First-principles data

ordered Ge₀.₅Si₀.₅S₂ (space group I4̄, no. 82) was studied in PET-OMat-S (machine-learned potential), where its bulk modulus equals 21 GPa.
Within BLYP, ordered Na₁.₅Li₀.₅Se (space group P4̄m2, no. 115) is found to have a calculated smallest direct gap of 2.280 eV.
Within AM05, HgPbS₂ (space group P4̄m2, no. 115) (at 2 GPa) is found to have a calculated band gap of 0.50 eV.
Mg₃Pb₃Se₅Te (space group P3m1, no. 156) was studied in DFT-HSE06, where its formation energy equals -0.86 eV per atom.
Within OFR2, KInSe (space group Cmcm, no. 63) is found to have a formation energy of -0.61 eV per atom.
KNa2SbSeS3 (space group Cm) was studied in PET-OMAD-S+D3(BJ) (machine-learned potential), where its volume equals 23.4 Å³ per atom.
YGe₂ (space group P2₁/m, no. 11) was studied in optB88-vdW (remark: doubtful), where its density of states within about 0.4 eV of the Fermi level equals 0.410 states/eV per atom.
Sr₅MgO₆ (space group C2/m, no. 12) was studied in DFT-r2SCAN, where its lattice constant a equals 6.165 Å, its lattice constant b equals 10.70 Å, its lattice constant c equals 6.138 Å, its density equals 4.860 g/cm³, its mean distance to the nearest neighbour equals 2.420 Å and its β of the conventional cell equals 109.5 °.
Within SevenNet-0 (machine-learned potential), ZrTi2B2 (space group I4/mmm) is found to have a formation energy of -0.52 eV per atom.
Within DFT-r2SCAN, TaNbN (space group P3̄m1, no. 164) is found to have a lattice constant a of 3.099 Å, a lattice constant c of 9.741 Å, a density of 11.80 g/cm³ and a mean distance to the nearest neighbour of 2.173 Å.
Ta₂VCN₂ (space group Ama2, no. 40) was studied in SevenNet-l3i5 (machine-learned potential), where its volume equals 11.0 Å³ per atom.
Within DFT-HSE06, Hf₃C (space group Immm, no. 71) is found to have a density of states within about 0.2 eV of the Fermi level of 0.549 states/eV per atom and a mean Fermi velocity of 4.462 10⁵ m/s.
Within DFT (LDA), Sc₃Pt₂Al (space group Immm, no. 71) (-3% biaxial strain in the (001) plane) is found to have a density of states within about 0.2 eV of the Fermi level of 0.629 states/eV per atom, an energy relative to the unstrained cell of 20.33 meV/atom and a mean in-plane stress, positive in tension of -6.265 GPa.
Within HSE06+D3(BJ), Pt₃SeS₃Te₂ (space group P3m1, no. 156) (-2.4% biaxial strain in the (0001) plane) (remark: doubtful: it relaxed to a cell whose proportions differ from the given one's by over 8%) is found to have a density of states within about 0.2 eV of the Fermi level of 0.199 states/eV per atom, an energy relative to the unstrained cell of 15.12 meV/atom and a mean in-plane stress, positive in tension of -5.307 GPa.
RhNiZn₂ (space group P4/mmm, no. 123) was studied in DFT (LDA), where its volume equals 12.1 Å³ per atom.
Within DFT-r2SCAN, NaGaIn₂Cl₆ (space group R3̄, no. 148) (remark: without LO-TO splitting) is found to have a highest zone-center phonon of 296 cm⁻¹.